1. the gas-phase dissociative ionization e⁻ + W(NtBu)2(NMe2)2 → W(NtBu)2(NMe2) + NMe2⁺ + 2 e⁻: B2GP-PLYP-D3(BJ)//ωB97X-D3(BJ) (remark: not checked against measurements; a ground state's spin is unsure; the ion is taken intact, though it has a lower isomer) thermochemical onset at 0 K 12.69 eV
2. gas-phase dipolar dissociation e⁻ + SnH2(OH2) → SnH2⁻ + H2O⁺ + e⁻: r2SCAN-D4//ωB97X-D3(BJ) (remark: not checked against measurements) thermochemical onset at 0 K 11.56 eV
3. BCl⁻ + Br dissociation channel of electron attachment to an isolated BClBr molecule: PBE0-D3(BJ)//ωB97X-D3(BJ) (remark: not checked against measurements) thermochemical onset at 0 K 2.90 eV
4. the gas-phase dissociative electron attachment e⁻ + CBrI2 → CI2⁻ + Br: ωB97M-V//ωB97X-D3(BJ) (remark: not checked against measurements) thermochemical onset at 0 K 0.24 eV
5. gas-phase ion-pair formation e⁻ + Mo(EtCp)(CO)2 → Mo(CO)2⁺ + EtCp⁻ + e⁻: PBE0-D3(BJ)//ωB97X-D3(BJ) (remark: not checked against measurements) thermochemical onset at 0 K 9.78 eV
6. the gas-phase dissociative ionization e⁻ + RuH2(CO)4 → RuH(CO)4 + H⁺ + 2 e⁻: B2GP-PLYP-D3(BJ)//ωB97X-D3(BJ) (remark: not checked against measurements) thermochemical onset at 0 K 16.57 eV
7. gas-phase dissociative electron attachment e⁻ + SnMe3(SiMe3) → SnMe2(SiMe3) + CH3⁻: PBE0-D3(BJ)//ωB97X-D3(BJ) (remark: not checked against measurements) thermochemical onset at 0 K 2.86 eV
8. gas-phase dissociative ionization e⁻ + RuEt(CO) → RuEt⁺ (rearranged) + CO + 2 e⁻: CCSD(T)//ωB97X-D3(BJ) (remark: not checked against measurements) thermochemical onset at 0 K 9.08 eV